Simulation summary

Task: estimate the r²SCAN+rVV10 result for Sc-doped rutile TiO₂ with 2 Sc replacing Ti and 1 O vacancy per 8 formula units (lowest arrangement found, (110) film at 0% biaxial strain, space group Imm2, the ideal rutile cell's axes a ≤ b) (remark: not checked against measurements; for one orientation of the dopants).
Answer: a-axis lattice constant 4.640 Å, b-axis lattice constant 4.640 Å, length of lattice vector c 3.057 Å, unit-cell volume per formula unit (V/Z) 32.84 Å^3 and greatest deviation of any interaxial angle from 90° 3.5 degrees